Computed values

α-cristobalite SiO2(101) with 4.9 single silanols per nm², band of the Ta-O stretch of OH bonded to Hf and Ta (one mode per cell) at the reacting site after the step Ta-O-H* + HfCl4 → Ta-O-HfCl3* + HCl (earlier: TaCl5 binds at O-H and loses Cl as HCl, then H2O replaces the grafted group's Cl with OH, releasing HCl (four times)), 1.6 nm² cell by rev-vdW-DF2 (remark: not checked against measurements; the product may have lower forms) → infrared intensity I$_{⊥}$ (per cell, field perpendicular to the surface plane) 47 km/mol
Mo(110) (clean), band of the up-and-down vibration of H bonded to three Mo (mixed with the in-plane vibration of H bonded to three Mo; one mode per cell) at the reacting site before the step Et* + H* → C2H6 (earlier: C2H6 dissociates at a bond to H), simulation cell of 1.1 nm² by PBEsol (remark: not checked against measurements) → infrared intensity I$_{⊥}$ (per cell, field perpendicular to the surface plane) 0.3 km/mol
Ge(100)-2×1 saturated with one OH and one H per dimer (OH groups aligned on one side of the row), band of the antisymmetric Si-C stretch of CH3 bonded to Si (mixed with the rock of CH3 bonded to Si; one mode per cell) at the reacting site after the step O-H* + SiMe3(NMe2) → O-SiMe3* + HNMe2, simulation cell of 1.3 nm² by rev-vdW-DF2 (remark: not checked against measurements; the product may have lower forms) → infrared intensity I$_{⊥}$ (per cell, field perpendicular to the surface plane) 0.5 km/mol
hydroxylated α-Al$_{2}$O$_{3}$(0001) slab bearing 15.3 bridging OH per square nanometer of surface, band of the bend of OH bonded to two Al and Hf (the lower in wavenumber of 2 such; one mode per cell) at the reacting site after the step O-H* + O-Hf(OH)3* → (O)2Hf(OH)2* + H2O (earlier: HfCl4 binds at O-H and loses Cl as HCl, then H2O replaces the grafted group's Cl with OH, releasing HCl (three times)), simulation cell of 1.4 nm² by r²SCAN+rVV10 (remark: not checked against measurements; the product may have lower forms) → infrared intensity I$_{⊥}$ (per cell, field perpendicular to the surface plane) 34 km/mol
amorphous HfO2 with 6.7 OH per nm², band of the bend of OH bonded to two Hf (the 3rd highest in wavenumber of 7 such; one mode per cell) at the reacting site after the step O-HfCl3* + H2O → O-HfCl2(OH)* + HCl (earlier: HfCl4 binds at O-H and loses Cl as HCl), 1.2 nm² cell by PBEsol (remark: not checked against measurements; one small patch, and a learned potential made the glass; the product may have lower forms; rough, from few k-points) → IR intensity per cell summed over both in-plane directions 190 km/mol
bare Ru(0001), band of the C-H stretch of CH bonded to two C and Ru (4 modes per cell) at the reacting site before the step C5H5* → C5H4* + H* (earlier: Cp is adsorbed alone), 1.0 nm² cell by r²SCAN+rVV10 (remark: not checked against measurements) → infrared intensity I$_{⊥}$ (per cell, field perpendicular to the surface plane) 0.2 km/mol
(10$\bar{1}$0)-oriented β-Si$_{3}$N$_{4}$ with 4.5 NH$_{2}$ and 4.5 NH surface species per nm², band of the antisymmetric deformation of CH3 bonded to Si (6 modes per cell) at the reacting site after the step N-H* + SiMe3(NMe2) → N-SiMe3* + HNMe2, simulation cell of 1.3 nm² by PBEsol (remark: not checked against measurements; the product may have lower forms; rough, from few k-points) → IR intensity per cell summed over both in-plane directions 16 km/mol
zinc-blende ZnS(110), with one H2S for each top Zn, a third of them split into SH and H, band of the rock of SH2 bonded to Zn (mixed with the wag of SH2 bonded to Zn; the higher in wavenumber of 2 such; one mode per cell) at the reacting site after the step S-H* + MoO2Cl2 → S-MoO2Cl* + HCl, 1.2 nm² cell by r²SCAN+rVV10 (remark: not checked against measurements; the product may have lower forms) → infrared intensity I$_{⊥}$ (per cell, field perpendicular to the surface plane) 0.1 km/mol
bare Ag(111), band of the rock of CH3 bonded to Si (the highest in wavenumber of 3 such; 3 modes per cell) at the reacting site after the step SiMe3(NMe2) → SiMe3* + NMe2*, 1.2 nm² cell by r²SCAN+rVV10 (remark: not checked against measurements; the product may have lower forms) → infrared intensity I$_{⊥}$ (per cell, field perpendicular to the surface plane) 61 km/mol
a-InGaZnO$_{4}$ terminated by OH at an areal density of 6.9 nm⁻², band of the bend of OH bonded to Ga and In (one mode per cell) at the reacting site after the step O-H* + Si2Cl6 → O-Si(SiCl3)Cl2* + HCl (SiCl3 = trichlorosilyl), simulation cell of 1.2 nm² by rev-vdW-DF2 (remark: not checked against measurements; one small patch, and a learned potential made the glass; the product may have lower forms) → infrared intensity I$_{⊥}$ (per cell, field perpendicular to the surface plane) 1.1 km/mol
clean 2×1-reconstructed Si(001) surface, band of the umbrella of CH3 bonded to Si (one mode per cell) at the reacting site after the step SiH3CH3(g) → SiH2CH3* + H* (at the two atoms of one dimer (bare Si and bare Ge)), simulation cell of 2.4 nm² by PBEsol (remark: not checked against measurements; the product may have lower forms) → infrared intensity I$_{⊥}$ (per cell, field perpendicular to the surface plane) 0.4 km/mol
4H-SiC(0001), with one H on each top Si atom, band of the bend of SiH bonded to three C (10 modes per cell) at the reacting site before the step Si-H* + Hf(NMe2)4 → Si-Hf(NMe2)3* + HNMe2, 1.0 nm² cell by rev-vdW-DF2 (remark: not checked against measurements) → infrared intensity I$_{⊥}$ (per cell, field perpendicular to the surface plane) 0.0 km/mol
bare β-Ga2O3(010), band of the symmetric C-H stretch of CH3 bonded to Si (3 modes per cell) at the reacting site after the step SiMe3(NMe2) → SiMe3* + NMe2*, 1.4 nm² cell by r²SCAN+rVV10 (remark: not checked against measurements; the product may have lower forms) → infrared intensity I$_{⊥}$ (per cell, field perpendicular to the surface plane) 2.2 km/mol
bare monoclinic ZrO2(-111), band of the antisymmetric C-H stretch of CH3 bonded to N (the lower in wavenumber of 2 such; one mode per cell) at the reacting site after the step SiMe3(NMe2) → SiMe3* + NMe2*, 1.3 nm² cell by PBEsol (remark: not checked against measurements; the product may have lower forms) → infrared intensity I$_{⊥}$ (per cell, field perpendicular to the surface plane) 10 km/mol
InAs(110), clean surface, band of the umbrella of CH3 bonded to Si (3 modes per cell) at the reacting site after the step SiMe3(NMe2) → SiMe3* + NMe2*, simulation cell of 1.6 nm² by PBEsol (remark: not checked against measurements; the product may have lower forms) → infrared intensity I$_{⊥}$ (per cell, field perpendicular to the surface plane) 9.8 km/mol
bare monoclinic WO3(001), band of the Mo-O stretch of O bonded to Mo (one mode per cell) at the reacting site after the step MoO2Cl2 → MoO2Cl* + Cl*, 1.1 nm² cell by PBEsol (remark: not checked against measurements; the product may have lower forms) → infrared intensity I$_{⊥}$ (per cell, field perpendicular to the surface plane) 3.4 km/mol